First-principles data

Formula	Symmetry	System	Method	V/N [Å3/atom]
K5AgO2Se	P4/mmm	-2% uniaxial strain along [001]	DFT-PBEsol	27.5
Sc5GaTe4	I4/m	at 2 GPa	DFT-PBEsol	23.1